compound & symmetry & case & method & remark & surface formation energy [J m-2] \\
\hline
Ag3CuAl2 & P4mm & (110) surface, 8.6 Å film & HSEsol & doubtful: it includes the strain energy of another functional's geometry & 1.13 \\